Calculations on MgB2GeN4 (space group I-42m) (+1.2% uniaxial strain along [100]) with r²SCAN yield an atomic volume of 8.5 Å³/atom.
With DFT-LDA, we obtain for CoWMo6 (space group C2/m) (remark: not the ground state) a total magnetic moment per atom of 0.18 μ_B/atom.
Calculations on AuSeCl (space group #2) with r2SCAN+D3(BJ) yield an atomic volume of 26.3 Å³/atom.
Calculations on MgPtAgIn intermetallic (space group #216) with HSE yield an electronic DOS in a window of about ±0.2 eV centered on the Fermi energy of 0.250 states/eV per atom, an average band velocity magnitude at EF of 13.69 10⁵ m/s, a shear modulus (VRH average) of 33.66 GPa, a Young's modulus (Voigt–Reuss–Hill average) of 91.68 GPa, a C11 of 127.0 GPa and a C12 of 102.3 GPa.
With mBEEF, we obtain for BeAg₂GeS₄ (space group #82) a formation enthalpy of -0.51 eV atom⁻¹.
With r²SCAN, we obtain for RbHgInBr₆ (rubidium mercury indium bromide) (space group #149) a frequency of the lowest Γ-point optical mode (negative values denote imaginary frequencies) of 28.12 cm⁻¹, a mean high-frequency relative permittivity of 3.240 and an orientationally averaged refractive index in the long-wavelength limit of 1.800.
Calculations on Mg₃VO₄ (magnesium vanadium oxide) (space group #13) with HSE yield a theoretical band gap of 3.32 eV.
With vdW-DF-cx, we obtain for CaCuAl₆ intermetallic (space group #123) a formation enthalpy of -0.19 eV atom⁻¹.
With HISS, we obtain for Mg₂AgZn₂Hg intermetallic (space group #12) (under biaxial strain of +2.25% in the (001) plane) (remark: doubtful) a strain energy per atom of 8.618 meV/atom.
With GGA-PBEsol, we obtain for Cu₃ScAl₂O₆ (copper scandium aluminum oxide) (space group #12) an atomic volume of 10.8 Å³/atom.
With GGA-PBEsol, we obtain for CsCl-type KH (space group #221) (+2.4% (001) biaxial strain, out-of-plane dimension fixed) a strain energy per atom of 3.168 meV/atom and an average of the two in-plane principal stresses (tension taken as positive) of 1.206 GPa.
With EV93, we obtain for Ba₂CaSrNb₂O₉ (space group #164) (remark: doubtful) a harmonic mean of the directional hole effective masses of 1.996 m0.
With HSE, we obtain for CuScSe₂ (copper scandium selenide) (space group #123) a theoretical band gap of 0.00 eV.
With HSE, we obtain for BaSn₂F₆ (barium tin fluoride) (space group #71) a theoretical minimum vertical band gap of 4.908 eV.
With r²SCAN, we obtain for Ga₂Te₃ (gallium telluride) (space group #109) (under biaxial strain of +0.75% in the (001) plane) an atomic volume of 36.2 Å³/atom.
With GAM, we obtain for CsSbSTe (space group R3m) (remark: without LO-TO splitting) a highest optical phonon frequency at Γ of 188 cm⁻¹.